Crystal & Case & Functional & Remark & Standard Gibbs energy change at 25 °C [kJ mol⁻¹] \\
\hline
aqueous conversion of [Cu(C6H5O3)(H2O)2] (tetrahedral, singlet, ligand bound by 1 carbonyl O and 1 phenolic O) to [Cu(C6H5O3)(H2O)] (T-shaped, singlet, ligand bound by 1 carbonyl O and 1 phenolic O) & balanced by liquid water; ligand, in any protonation state: maltolate & ωB97M-V/SMD//B3LYP-D4 with 12 explicit outer waters and a learned potential's vibrations & not checked against measurements; unsure by about 10 kJ/mol & 8.0 \\
the aqueous conversion of [Ni(C5H7O2)2(H2O)2] (octahedral, triplet, ligand bound by 4 carbonyl O) to [Ni(C5H7O2)2(H2O)] (square pyramidal, triplet, ligand bound by 4 carbonyl O) & balanced by liquid water; ligand, in any protonation state: acetylacetonate & PBE0-D3(BJ)/SMD//B3LYP-D4 with no outer waters & not checked against measurements & 9.3 \\